DFT results

hybrid DFT (HSE06) run on Cd3Mg2STe4 (Cm, #8), aluminum substitutional on cadmium (site 1 of 3), 1 in 9 finished: theoretical widest DOS gap near the Fermi level E_F = 1.940 eV, theoretical HOMO-LUMO gap = 0.000 eV
r²SCAN+D3(BJ) run on 1T-tantalum carbosulfide finished: ΔE_f = -1.14 eV atom⁻¹
hybrid DFT (HSE06) run on SSiY2 (I4_1/amd, #141), chlorine substitutional on sulfur, 25% Cl finished: electronic density of states near the Fermi level (within about 0.4 eV) = 0.147 states/eV per atom
r²SCAN+D3(BJ) run on Hf3Se9TeV2 (P3m1, #156) finished: electronic density of states near the Fermi level (within about 0.4 eV) = 0.322 states/eV per atom, degree of spin polarisation around E_F = 69.58 %, largest single-site spin moment (m_max) = 1.494 μ_B
hybrid DFT (HSE06) run on Au2CaSi2 (I4/mmm, #139), neutral vacant calcium site, 25-atom cell finished: electronic density of states near the Fermi level (within about 0.4 eV) = 0.301 states/eV per atom
hybrid DFT (HSE06) run on Ir2Mg6Rh, (0001) slab, about 8 Å thick (on the ordered crystal's own axes) finished: electronic density of states near the Fermi level (within about 0.2 eV) = 0.325 states/eV per atom
DFT (PBEsol) run on BaLaNiO4 (Cmcm, #63) (remark: doubtful: the average over energy may be far from the value at the Fermi level itself, and can even change the other way) finished: electronic density of states near the Fermi level (within about 0.4 eV) = 0.196 states/eV per atom
PBEsol+D3(BJ) run on AsAuCa (P31m, #157), neutral vacant gold site, 27-atom cell, from the pure elements (remark: doubtful: it includes the strain energy of another functional's geometry) finished: defect formation enthalpy ΔH_f = 0.94 eV
r²SCAN+SOC run on AlCo2Si2 (P-3m1, #164), germanium substitutional on aluminum, 1 in 9 finished: electronic density of states near the Fermi level (within about 0.4 eV) = 0.302 states/eV per atom
DD-r²SCANH run on Ca4Al6O13 (I-43m), Sn substituting for Al, 1 in 12 finished: theoretical widest DOS gap near the Fermi level E_F = 4.374 eV, theoretical HOMO-LUMO gap = 2.308 eV, total spin magnetic moment of the cell = 1 μ_B, largest single-site spin moment (m_max) = 0.190 μ_B
DFT (r2SCAN) run on Al4MoTi (Imma, #74), (110) facet, 8.2 Å film finished: E_vac − E_F = 4.33 eV
r²SCAN+D3(BJ) run on WReS4 (P-1), sheet, 2 layers finished: ionization energy = 5.90 eV
DFT (PBEsol) run on Ge6Hf2Ta (C222, #21), (001) facet, 20.7 Å film finished: γ_surf = 1.79 J/m^2
DFT (PBEsol) run on Mg5Pd2Sr (Immm, #71), (010) facet, 12.2 Å film (remark: doubtful) finished: electronic density of states near the Fermi level (within about 0.2 eV) = 0.519 states/eV per atom
HSE06+D3 run on SSe5Sn2Zr (Cm, #8), two-dimensional (2D) nanosheet, 2 layers finished: cleaving energy = 0.22 J/m^2
r²SCAN+D3(BJ) run on 6H-zinc sulphide, germanium substitutional on sulfur (site 1 of 3), 1 in 24 (remark: doubtful: the moment doesn't fit the electron count, so bands are partly filled on this k-mesh) finished: theoretical widest DOS gap near the Fermi level E_F = 1.010 eV, theoretical HOMO-LUMO gap = 0.000 eV; vs experiment: undoped ZnS (6H, P63mc): band gap 3.84 eV